Calculated properties

Formula	Symmetry	System	Functional	Result
KH2PO3S	Cm	-	PBEsol	computed band gap 4.63 eV
ε1-Cu3Ge	Pmmn, No. 59	uniaxially strained by -1% along [100]	r2SCAN	largest Cu–ligand distance in the first coordination shell 2.677 Å; average lateral strain 0.331 %
ordered Hf0.5Ti0.5S2	I-4, No. 82	-	PBEsol	Debye temperature Θ_D from the average sound velocity 158.4 K
GaAl3P2Sb2	Amm2	-2% uniaxial strain along [001]	PBEsol	computed band gap 0.43 eV
alpha-Y2Si2O7	P-1	-1% uniaxial strain along [001]	B3PW91	computed band gap 6.84 eV
ordered Si0.5Sn0.5	P63mc, No. 186	-	GFN1-xTB (tight binding)	volume per atom 27.5 Å^3/atom
LuNiPb	P63mc, No. 186	at 8 GPa	AM05	D(E) averaged from about 0.2 eV below to about 0.2 eV above E_F 0.662 states/eV per atom
Zn2HgS2Te	Imm2, No. 44	-	MACE-MPA-0 (machine-learned potential)	volume per atom 24.9 Å^3/atom
Mg2CuGaSe4	I-4, No. 82	-	PBEsol	E_onset (α = 10 μm⁻¹) 2.096 eV; reflectance R at λ = 589 nm 28.11 %; refractive index n (λ = 589 nm) 3.176; k (589 nm) 0.482; refractive index n (λ = 193 nm) 2.049; k (193 nm) 2.177
TiFe2Al	P4/mmm	-1.5% biaxial strain in the (100) plane	EAM (force field)	frequency of the lowest Γ-point optical mode (negative values denote imaginary frequencies) 171.4 cm⁻¹
Hf2NbAl	Cmcm, No. 63	-	optPBE-vdW	D(E) averaged from about 0.2 eV below to about 0.2 eV above E_F 0.824 states/eV per atom
W2CoAl3	R-3m	-3% biaxial strain in the (0001) plane	PET-OMAD-S (machine-learned potential)	volume per atom 12.9 Å^3/atom